DFT results

| crystal | symmetry | case | method | result |
|---|---|---|---|---|
| HfNbMnCo | F-43m | - | GGA-PBEsol | DOS within ~0.4 eV of E$_{F}$ 0.727 states/eV per atom; DOS spin polarization near E$_{F}$ 24.53 %; largest atomic spin magnetic moment 0.908 μ_B |
| Hf$_{6}$ZrNbN$_{8}$ | P3m1, No. 156 | C atom occupying a N lattice site (site 7 of 8), x_C = 12.5% | GGA-PBEsol | DOS within ~0.4 eV of E$_{F}$ 0.255 states/eV per atom |